1. clean Cu(111) vs. methylated amorphous SiO₂ as a proxy for SiOCH, with Si-CH₃ and OH densities of 2.8 and 1.4 nm⁻², initial uptake of trichloro(cyclopentadienyl)hafnium with no inhibitor, precursor at 10 Pa: transition-state theory on optB88-vdW//r2SCAN+rVV10 (no better than guessing on published processes) (remark: r2SCAN+rVV10 missed its lab check on sticking probabilities; first steps on ideal surfaces, not a film's selectivity; one patch of a glass that a learned potential made; the limits are for a further step that takes 1 s or no time; the slab may have a lower form; this approach missed its lab check on selectivity) lower estimate of log10 of the relative uptake rate, Cu(111) vs. SiOCH, at T = 150 °C -8.5, lower estimate of log10 of the relative uptake rate, Cu(111) vs. SiOCH, at T = 250 °C -9.3, lower estimate of log10 of the relative uptake rate, Cu(111) vs. SiOCH, at T = 350 °C -9.7, log10(uptake rate on Cu(111) / uptake rate on SiOCH) at 150 °C, upper limit 0.4, log10(uptake rate on Cu(111) / uptake rate on SiOCH) at 250 °C, upper limit 1.0, log10(uptake rate on Cu(111) / uptake rate on SiOCH) at 350 °C, upper limit 1.2
2. alpha-quartz silica, P substitutional on Si neighboring a Sn substitutional on Si, charge +1, atom: P with 4 O at 1.52 to 1.54 Å, part of the defect: DFT-r2SCAN P Bader charge q (ground state) 3.81 e
3. ionizing collision of an electron with a free NCl molecule yielding N + Cl⁺ + 2e: r2SCAN-D4//ωB97X-D3(BJ) (remark: not checked against measurements) thermodynamic threshold (T = 0 K) 16.04 eV
4. strontium-doped Hf₀.₅Zr₀.₅O₂ in the polar Pca2_1 phase, Sr on 3.12% of cation sites with compensating V_O on 1.56% of O sites, (111) film at +3% biaxial strain, one quasi-random Zr16Hf15SrO63 cell, single domain, axis 1 the long one and 3 along the polarization as counted from fluorite: DFT-r2SCAN (remark: not checked against measurements) piezoelectric stress constant e31 -4.01 C m⁻², piezoelectric stress constant e32 -2.70 C m⁻², piezoelectric stress constant e15 -0.63 C m⁻², piezoelectric stress constant e24 0.63 C m⁻²
5. CH3 adsorbed on Ru(0001) precovered with 1.3 PhEt per nm², 1.59 nm² cell, PhEt: ethylbenzene: rev-vdW-DF2 (remark: this method missed its lab check on clean surfaces) adsorption energy (negative values indicate binding) -2.30 eV
6. the reaction SiCl3N(C(CH3)(NCH3))(CH3)* → Me-amd* + SiCl3* on Co/Si-terminated CoSi(100), Me-amd: N,N'-dimethylacetamidinate: rev-vdW-DF2 (remark: not checked against measurements; a lower, chelated state may have been missed) energy change of the surface reaction, each species adsorbed on its own -1.64 eV
7. amorphous In-Ga-Zn oxide (In:Ga:Zn = 2:2:1), O atom (bonded to 1 In, 1 Ga and 1 Zn; 2.71 Å from the defect) at interstitial H (charge -1; as H on metal; nearest metals Ga at 1.6 Å, In at 2.5 Å, Zn at 3.3 Å, Zn at 3.3 Å and In at 3.3 Å): DFT-r2SCAN (remark: not checked against measurements; a learned potential made the glass; usually not the lowest form at this charge; without the cell's charged background, about 0.2 eV higher per unit of positive charge; with the core hole its sign may differ) initial-state O 1s core-level binding energy shift relative to the O average in the defect-free film -0.84 eV, defect-induced initial-state shift in the O 1s binding energy of the same atom -0.05 eV
8. gas-phase dissociation SiCl2(OtBu)⁺ → SiCl(OtBu)⁺ + Cl: ωB97M-V//ωB97X-D3(BJ) (remark: not checked against measurements) dissociation energy at 0 K 4.54 eV
9. transition state of the gas-phase reaction Hf(CH3)2Cp2 + Si(OH)(OSiH3)3 → Hf(OSi(OSiH3)3)(CH3)2Cp + CpH, singlet path; second reactant: a molecular model of a lone silanol; surface modeled: silica: ωB97X-D3(BJ) forming H–C bond length 1.39 Å, Mayer bond order of the incipient H···C bond 0.51
10. bare α-Al2O3(0001), ordered monolayer of the phosphonic acid C12H24F3O3P (R-PO(OH)2 → RPO3H* + H*, R = 12,12,12-trifluorododecyl, H* on a surface anion), 2.56 molecules per nm², 1 per cell: rev-vdW-DF2 (remark: this kind of calculation missed its lab check; such tilts were far too large; protons moved, so the layer isn't quite the equation's product; includes a rearrangement of the surface) chain tilt angle from the surface normal 62 deg
11. C36 NbZn2 (space group P63/mmc), r2SCAN structure: DFT-HSE06 resistivity–mean free path product for transport along a, constant-λ approximation 29.9 ×10⁻¹⁶ Ω m², resistivity–mean free path product for transport along c, constant-λ approximation 27.9 ×10⁻¹⁶ Ω m², ratio λ/⟨σ⟩ of mean free path to direction-averaged conductivity (constant λ) 29.2 ×10⁻¹⁶ Ω m²
12. gaseous VO(NH2)2, name: diamidooxovanadium: ωB97M-V//ωB97X-D3(BJ) energy change on structural relaxation of the cation after vertical ionization -0.36 eV, ΔE_relax (anion, neutral geometry → anion geometry) -0.38 eV
13. HfO₂ in the tetragonal P42/nmc structure with Gd replacing 6.25% of the cations, charge-balanced by vacancies on 1.56% of the O sites, clamped to the polar phase's (111) plane at +1% biaxial strain, in its own lowest orientation, one quasi-random Hf30Gd2O63 cell: DFT-r2SCAN (remark: the same calculation in r2SCAN+rVV10 missed its lab check; the tetragonal cell is distorted, and is tetragonal only on average) average clamped static dielectric constant 30.2, static permittivity normal to the film at fixed strain, with its fourfold axis at about 55° to the film's normal 28.3, lowest principal clamped static permittivity ε^S 19.6, intermediate principal static dielectric constant at constant strain 32.8, largest principal static dielectric constant at fixed strain 38.0
14. tetragonal HfO₂:Al,Ta (P42/nmc, 12.5% Al and 12.5% Ta relative to all cations), stress-free, one quasi-random Hf24Al4Ta4O64 cell: DFT (LDA) (remark: the same calculation in r2SCAN+rVV10 missed its lab check; the tetragonal cell is distorted, and is tetragonal only on average) average clamped static dielectric constant 24.8, lowest principal clamped static permittivity ε^S 16.9, intermediate principal static dielectric constant at constant strain 25.1, largest principal static dielectric constant at fixed strain 32.4
15. rearranged form of bare β-Ga2O3(010), after adsorbing 2.9 HCl per nm², reaction HCl(g) → HCl(surface, split or whole), 1.37 nm² cell: HSE06//r2SCAN+rVV10 (remark: not checked against measurements) mean energy change of the reaction on going from zero to this coverage -2.26 eV, avg. reaction energy, initial coverage 0.7 nm⁻², final coverage as stated -2.33 eV
16. the reactant complex of the gas-phase silylation AlH(CH3)2 + Si2Cl6 → Al(SiCl3)(CH3)2 + SiHCl3, singlet: PW6B95-D3(BJ)//ωB97X-D3(BJ) (remark: not checked against measurements) ΔH(298 K) relative to separated reactants -35.5 kJ/mol